Calculated properties

Calculations on Au replacing Si in 4H-SiC (4H polytype, charge 0, spin 3/2, on the hexagonal site of Si, about C3v symmetry, nucleus: Si with 4 C at 1.86 to 1.88 Å, 3.11 Å from the atom with the most spin, mean of 3 alike) with r²SCAN on HSE06 geometries yield an atomic spin population (Voronoi partitioning) of 0.016 electrons. With hybrid DFT (HSE06), we obtain for the Mg-Ta pair (Mg(Hf)–Ta(Hf)) in m-HfO2 (charge -2, spin 1/2, about C1 symmetry, nucleus: Hf with 7 O at 2.05 to 2.24 Å, 3.43 Å from the atom with the most spin) an atomic spin population (Voronoi partitioning) of 0.008 electrons, a net s-electron spin within the atom's projector augmented-wave sphere of 0.001 electrons and a N_d↑ − N_d↓ in the atom's PAW sphere of 0.007 electrons.